Computed values

Compound  Space group  Theory  Remark  Formation energy [eV per atom]  experimental value
orthorhombic PtTiCuAl3  Pmm2  vdW-DF-cx  -  -0.4  -
pyrite TiO2  -  DFT-PBEsol  -  -2.9  TiO2 (phase not stated): formation enthalpy = -218 kcal/mol, or -3.151 eV/atom (291 K, crystalline)
Pt2NiGa  P4/mmm  DFT-r2SCAN  -  -0.5  -
tetragonal Li2BaTiO4  I-42m  RPA@r²SCAN  -  -2.8  -
chalcopyrite AgInS2  -  PET-OMAD-S (machine-learned potential)  -  -0.4  -
orthorhombic Ca2SnSb2  Immm  MACE-MPA-0 (machine-learned potential)  -  -0.7  -
tetragonal InTiGa2  P4/mmm  DFT-HSE06  -  -0.2  -
orthorhombic Y2Au2Ga  Cmmm  r²SCAN+rVV10  -  -0.8  -
Sr2MgBi2  Cmc21  DFT-r2SCAN  -  -1.0  -
orthorhombic In3Ga2AlSb6  C222  mBEEF  doubtful: it includes the strain energy of another functional's geometry  -0.2  -
CaZn4Se4Te  Imm2  DFT-r2SCAN  -  -1.0  -
cubic Y3InO  Pm-3m  WC  -  -1.6  -